Calculated properties

According to DFT-HSE06, Co on Zr's site in monoclinic ZrO2 (space group P21/c) (charge -1, spin 2, about C1 symmetry, nucleus: O with 1 Co at 1.95 Å and 2 Zr at 2.08 to 2.14 Å, 1.95 Å from the atom with the most spin) has an integrated p spin density inside the atomic PAW sphere of 0.134 electrons.